{"compound": "V_Ge near the GeO₂/Ge(001) interface", "system": "0.9 Å into the Ge from interface 1, at a site bonded to 2 Ge + 2 O", "method": "DFT-r2SCAN", "remark": "one site in one model; a metastable level in HSE06; includes a wider rearrangement of the stack; the carrier is trapped on other atoms nearby; not converged with the cell's size; the same calculation in HSE06 missed its lab check", "transition level above valence band of Ge (-1/-2) [eV]": 0.11}